Computed values

- NiAl4 (I4/m): hybrid DFT (HSE06) calculated band gap 0.00 eV
- Mo1 Pd1 Te4 (Cm, monoclinic): optB88-vdW density of states within about 0.2 eV of the Fermi level 0.522 states/eV per atom
- SrNiSn2Ge (I4mm): hybrid DFT (HSE06) volume 22.5 Å³/atom
- Ga2Al5As2Sb5 (R3m): DFT-PBEsol calculated smallest direct gap 0.268 eV
- Cd1 La2 Ni1 O6 (R3̄, rhombohedral), R3̄ ordering, 50% unlike pairs: DFT (r2SCAN) formation energy -2.38 eV/atom
- As2 Ni1 O9 Sr3 (P3̄m1, trigonal): r2SCAN-L (remark: doubtful: it includes the strain energy of another functional's geometry) formation energy -2.04 eV/atom
- tetragonal tungsten bronze K₃Li₂Nb₅O₁₅ (P4/mbm, tetragonal): DFT (r2SCAN) hole mass (harmonic mean over directions) 1.977 m_e
- W5Ag3 (Cmm2): EAM (force field) lowest optical phonon at the zone centre (negative if imaginary) 11.31 cm⁻¹
- ScHfAu4Si2 (Amm2), -2.4% biaxial strain in the (001) plane: SevenNet-l3i5 (machine-learned potential) energy relative to the unstrained cell 9.730 meV/atom, mean in-plane stress, positive in tension -3.664 GPa
- S1 Se1 Si2 Y4 (R3m, rhombohedral): SevenNet-0 (machine-learned potential) (remark: without LO-TO splitting) highest zone-center phonon frequency 318 cm-1
- Ge4 Nd1 Rh6 (P6̄m2, hexagonal): SevenNet-0 (machine-learned potential) formation energy -0.77 eV/atom
- Al6 Mo1 O12 (R3̄, rhombohedral): GW (G₀W₀@HSE06) calculated band gap 4.57 eV
- TiSn (I4/mmm): DFT (r2SCAN) volume 21.6 Å³/atom
- Mo2 Ni3 Ru3 (P6̄m2, hexagonal): DFT (r2SCAN) density of states within about 0.2 eV of the Fermi level 0.771 states/eV per atom
- Co6 Fe1 W1 (P4/mmm, tetragonal): DFT (r2SCAN) (remark: not the ground state; doubtful) formation energy 0.19 eV/atom
- Ag1 Al1 Mg1 Se3 (Cm, monoclinic), uniaxially strained by -1% along [010]: MS0 mean electron effective mass 0.19 m_e
- C1 Ca6 Cl6 Te1 (P4/mmm, tetragonal): DFT-PBEsol formation energy -1.74 eV/atom
- Co2Ni3 (Immm): PET-OMat-S (machine-learned potential) shear modulus (Hill average) 97.33 GPa, Young's modulus (Hill average) 249.5 GPa, Poisson's ratio (Hill average) 0.282, longitudinal speed of sound in a polycrystal 5.952 km/s, transverse speed of sound in a polycrystal 3.280 km/s, elastic Debye temperature 492.5 K; vs lab value: Co0.4Ni0.6 (alloy, Fm-3m): Young's modulus = 199.07 GPa (film, electrodeposited)
- SnTe2 (P-3m1): WC volume 30.1 Å³/atom
- Co2 Ni5 Sn1 (I4/mmm, tetragonal): DFT-PBEsol density of states within about 0.2 eV of the Fermi level 1.016 states/eV per atom, spin polarisation near the Fermi level -50.95 %, shear modulus (Hill average) 87.46 GPa, Young's modulus (Hill average) 229.6 GPa, elastic constant C11 283.9 GPa, elastic constant C12 160.4 GPa
- Ag1 Cu1 Pd1 S4 (Imma, orthorhombic), at 6 GPa: DFT (r2SCAN) volume 17.5 Å³/atom
- Bi1 Ca2 S5 Tl1 (Cmc2₁, orthorhombic), at 6 GPa: TASK calculated band gap 1.10 eV
- Ag3 As1 Cd2 O6 (C2/m, monoclinic): DFT (r2SCAN) lattice constant a 5.596 Å, lattice constant b 9.755 Å, lattice constant c 6.512 Å, density 7.074 g/cm³, mean distance to the nearest neighbour 1.987 Å, β of the conventional cell 108.2 °
- Mo1 S2 Se4 Sn2 (P3m1, trigonal): r2SCAN+rVV10 volume 23.3 Å³/atom